DFT results

DFT-PBEsol run on LuRe6Sn6 (P6/mmm) finished: formation enthalpy = 0.21 eV per atom
PW91 run on Ba2LaNbO6 (C2/m), -1.2% biaxial strain in the (001) plane (remark: doubtful) finished: direction-averaged hole mass m_h (harmonic mean) = 2.839 m0
DFT-PBEsol run on Pt (Fm-3m) finished: c44 = 78.86 GPa; vs experiment: C44 = 76.5 GPa (fcc)
DFT (r2SCAN) run on ScCu3In2O6 (C2/m), ε_[010] = +1.5%, uniaxial finished: CBM effective mass = 0.56 m0
DFT-PBEsol run on eskolaite (Cr2O3), +1% (0001) biaxial strain, out-of-plane dimension fixed finished: mean nearest-neighbor separation = 1.957 Å, shortest bond length from O to its first coordination sphere = 1.957 Å, first-shell O bond distance (max.) = 2.010 Å
DFT (LDA) run on ZrMoSe8 (P422) finished: volume = 21.8 Å^3/atom
DFT-PBEsol run on Mg4Se3Te (P3m1), ε_[1-100] = -0.8%, uniaxial finished: lowest optical phonon frequency at Γ (imaginary shown as negative) = 32.39 cm^-1, ⟨ε_∞⟩ = 5.014, long-wavelength index of refraction (isotropic average) = 2.239
DFT-PBE run on LuTaO4 (Cmmm) (remark: doubtful) finished: direction-averaged hole mass m_h (harmonic mean) = 2.073 m0
DFT-PBEsol run on Co2Ni2As3P (Pmm2), at 5 GPa finished: volume = 12.8 Å^3/atom
DFT (LDA) run on B2 MnRh (remark: doubtful) finished: mean Fermi speed = 4.023 10⁵ m/s
DFT-PBE run on Hf2RuVO8 (Cmm2) finished: largest on-site spin moment = 0.785 Bohr magnetons
optB88-vdW run on ReTcO6 (P4/mmm) finished: N(E) within ~0.2 eV of E_F = 0.266 states/eV per atom, G_VRH = 120.5 GPa, polycrystalline Young's modulus (Hill) = 307.7 GPa, c11 = 382.3 GPa, c12 = 250.6 GPa, c13 = 50.84 GPa
PET-OMAD-S+D3(BJ) (machine-learned potential) run on YGaN2 (Pmc21) finished: formation enthalpy = -1.11 eV per atom
r2SCAN+rVV10 run on TaAs2 (I4/mmm) finished: computed E_gap = 0.00 eV
DFT-PBE run on Nb2Cr2CN (P4mm) finished: volume = 11.4 Å^3/atom
PET-OMAD-S+D3(BJ) (machine-learned potential) run on Al4TeSeS2 (P3m1), 1.5 GPa finished: volume = 22.2 Å^3/atom